Calculated properties

In4Sb3Se (space group I-42m), neutral point defect In_{Se}, 32-atom supercell, elemental reference states / rMS-RPBEl (remark: doubtful: it includes the strain energy of another functional's geometry) / ΔEf 0.2 eV
La7BiSb2N2 (space group I4/mmm), F substituting for N, 25% F / DFT (r2SCAN) / length of lattice vector a 5.010 Å / lattice constant c 27.08 Å / average distance from the dopant site to its 6 nearest neighbors 2.643 Å / atomic volume change ΔΩ/Ω0 -0.475 %
RuRh2Al3 (space group P4/mmm), neutral point defect V_{Al} (14-fold site), 24-atom supercell, elemental reference states / PET-OMat-S (machine-learned potential) / ΔEf 3.9 eV
Pd2Sn3 (space group P63/mmc) / DFT-PBEsol / lowest zone-center optical phonon frequency (negative if imaginary) 43.73 1/cm
TiV3O8 (space group Pm) / PBEsol+DMFT / maximum PM-phase persistent d-shell moment 0.959 Bohr magnetons / largest instantaneous d-electron local moment 1.588 Bohr magnetons
Sc4BBr3Cl2 (space group P-1), point defect I_{Br} (site 1 of 2), 1 out of 9 / DFT (LDA) / density of states N(E) averaged over approximately EF ± 0.4 eV 0.410 states/eV per atom
ScPd5Te (space group P4/mmm), point defect Br_{Te}, 1 out of 4 / DFT (r2SCAN) / length of lattice vector a 4.044 Å / lattice constant c 7.473 Å / average distance from the dopant site to its 8 nearest neighbors 2.743 Å / atomic volume change ΔΩ/Ω0 0.140 %
Sc2Zn3Si (space group Fmmm) / DFT (LDA) / computed electronic band gap 0.0 eV